DFT results

Formula & System & Method & Remark & Result \\
\hline
polar orthorhombic (Pca21) ZrO2 with Bi on 12.5% of the cation sites and compensating vacancies on 3.12% of the O sites & stress-free, one quasi-random Zr28Bi4O62 cell, single domain, axis 1 the long one and 3 along the polarization as counted from fluorite & DFT-PBEsol & not checked against measurements & piezoelectric tensor component e$_{33}$ -1.79 C/m²; piezoelectric tensor component e$_{31}$ -1.81 C/m²; piezoelectric tensor component e$_{32}$ -2.08 C/m²; piezoelectric tensor component e$_{15}$ -0.51 C/m²; piezoelectric tensor component e$_{24}$ 0.73 C/m² \\
polar orthorhombic (Pca21) HfO2 with Gd on 12.5% of the cation sites, Ce on 6.25% of the cation sites and compensating vacancies on 3.12% of the O sites & stress-free, one quasi-random Hf26Gd4Ce2O62 cell, single domain, axis 1 the long one and 3 along the polarization as counted from fluorite & r2SCAN+rVV10 & not checked against measurements; the polar phase is strongly distorted & piezoelectric tensor component e$_{33}$ -0.51 C/m²; piezoelectric tensor component e$_{31}$ -0.41 C/m²; piezoelectric tensor component e$_{32}$ -0.63 C/m²; piezoelectric tensor component e$_{15}$ 0.20 C/m²; piezoelectric tensor component e$_{24}$ 0.52 C/m² \\
polar o-HfO$_2$ co-doped with cation-site La (6.25%) and anion-site F (3.12%) & at zero stress, single quasirandom Hf$_{30}$La$_2$O$_{62}$F$_2$ supercell without domain walls, tensor axes: 1 long axis, 3 along P (P = 0 in fluorite) & r2SCAN+rVV10 & not checked against measurements & piezoelectric tensor component e$_{33}$ -1.44 C/m²; piezoelectric tensor component e$_{31}$ -1.69 C/m²; piezoelectric tensor component e$_{32}$ -1.30 C/m²; piezoelectric tensor component e$_{15}$ -0.26 C/m²; piezoelectric tensor component e$_{24}$ 0.68 C/m² \\
wurtzite AlN containing 8.33 at.% lanthanum relative to total cations & film orientation (0001), -2% biaxial strain, single quasi-random Al$_{44}$La$_4$N$_{48}$ supercell, mono-domain & DFT (LDA) & not checked against measurements & piezoelectric tensor component e$_{33}$ 1.32 C/m²; piezoelectric tensor component e$_{31}$ -0.73 C/m²; piezoelectric tensor component e$_{15}$ -0.65 C/m²; clamped-film piezoelectric coefficient e$_{31}$,f -1.16 C/m² \\
wurtzite-type Al$_{0.67}$Sc$_{0.33}$N containing O at 6.25% of anion sites and charge-balancing cation vacancies at 2.08% of cation sites & fully relaxed, single Al$_{31}$Sc$_{16}$N$_{45}$O$_3$ SQS, single domain & r2SCAN+rVV10 & not checked against measurements & piezoelectric tensor component e$_{33}$ 2.38 C/m²; piezoelectric tensor component e$_{31}$ -0.67 C/m²; piezoelectric tensor component e$_{15}$ -0.24 C/m²; clamped-film piezoelectric coefficient e$_{31}$,f -2.12 C/m² \\
ferroelectric orthorhombic (Pca2_1) Hf$_{0.75}$Zr$_{0.25}$O$_2$ with 6.25% uncompensated oxygen vacancies (per O site) & at zero stress, single quasirandom Hf$_{24}$Zr$_8$O$_{60}$ supercell without domain walls, tensor axes: 1 long axis, 3 along P (P = 0 in fluorite) & DFT (LDA) & not checked against measurements & piezoelectric tensor component e$_{33}$ -2.00 C/m²; piezoelectric tensor component e$_{31}$ -0.89 C/m²; piezoelectric tensor component e$_{32}$ -1.33 C/m²; piezoelectric tensor component e$_{15}$ -0.04 C/m²; piezoelectric tensor component e$_{24}$ 0.70 C/m² \\
wurtzite Al$_{0.67}$Sc$_{0.33}$N containing 16.7 at.% gallium relative to total cations & film orientation (0001), -3% biaxial strain, single quasi-random Al$_{24}$Sc$_{16}$Ga$_8$N$_{48}$ supercell, mono-domain & DFT-PBEsol & not checked against measurements & piezoelectric tensor component e$_{33}$ 1.33 C/m²; piezoelectric tensor component e$_{31}$ -0.76 C/m²; piezoelectric tensor component e$_{15}$ -0.48 C/m²; clamped-film piezoelectric coefficient e$_{31}$,f -1.40 C/m² \\
polar orthorhombic (Pca21) HfO2 with Ca on 6.25% of the cation sites and compensating vacancies on 3.12% of the O sites & (111) film at 0% biaxial strain, one quasi-random Hf30Ca2O62 cell, single domain, axis 1 the long one and 3 along the polarization as counted from fluorite & DFT (LDA) & not checked against measurements & piezoelectric tensor component e$_{33}$ -1.20 C/m²; piezoelectric tensor component e$_{31}$ -0.79 C/m²; piezoelectric tensor component e$_{32}$ -1.32 C/m²; piezoelectric tensor component e$_{15}$ -0.08 C/m²; piezoelectric tensor component e$_{24}$ 0.61 C/m² \\
polar orthorhombic Hf$_{0.5}$Zr$_{0.5}$O$_2$ with Ge substituting for 6.25% of the cations & (001) film, 0% biaxial strain, Hf$_{15}$Zr$_{15}$Ge$_2$O$_{64}$ SQS cell, single domain, axis 1 = long axis, axis 3 ∥ P (fluorite reference) & r2SCAN+rVV10 & not checked against measurements & piezoelectric tensor component e$_{33}$ -1.77 C/m²; piezoelectric tensor component e$_{31}$ -2.44 C/m²; piezoelectric tensor component e$_{32}$ -1.86 C/m²; piezoelectric tensor component e$_{15}$ -0.44 C/m²; piezoelectric tensor component e$_{24}$ 0.78 C/m² \\
wurtzite Al$_{0.67}$Sc$_{0.33}$N containing 8.33 at.% yttrium relative to total cations & film orientation (0001), -2% biaxial strain, single quasi-random Al$_{28}$Sc$_{16}$Y$_4$N$_{48}$ supercell, mono-domain & r2SCAN+rVV10 & not checked against measurements & piezoelectric tensor component e$_{33}$ 2.00 C/m²; piezoelectric tensor component e$_{31}$ -0.71 C/m²; piezoelectric tensor component e$_{15}$ -0.45 C/m²; clamped-film piezoelectric coefficient e$_{31}$,f -1.82 C/m² \\
polar orthorhombic Hf$_{0.5}$Zr$_{0.5}$O$_2$ with Ti substituting for 6.25% of the cations & (001) film, +1% biaxial strain, Hf$_{15}$Zr$_{15}$Ti$_2$O$_{64}$ SQS cell, single domain, axis 1 = long axis, axis 3 ∥ P (fluorite reference) & DFT (r2SCAN) & not checked against measurements & piezoelectric tensor component e$_{33}$ -1.96 C/m²; piezoelectric tensor component e$_{31}$ -3.43 C/m²; piezoelectric tensor component e$_{32}$ -2.15 C/m²; piezoelectric tensor component e$_{15}$ -0.65 C/m²; piezoelectric tensor component e$_{24}$ 0.58 C/m² \\
ferroelectric orthorhombic (Pca2_1) HfO$_2$ with 1.56% uncompensated oxygen vacancies (per O site) & (111) film, ε$_{biaxial}$ = 0%, Hf$_{32}$O$_{63}$ per cell, monodomain, long axis ∥ x_1, P (vs. fluorite) along +x_3 & DFT-PBEsol & not checked against measurements & piezoelectric tensor component e$_{33}$ -1.44 C/m²; piezoelectric tensor component e$_{31}$ -1.43 C/m²; piezoelectric tensor component e$_{32}$ -1.38 C/m²; piezoelectric tensor component e$_{15}$ -0.21 C/m²; piezoelectric tensor component e$_{24}$ 0.69 C/m² \\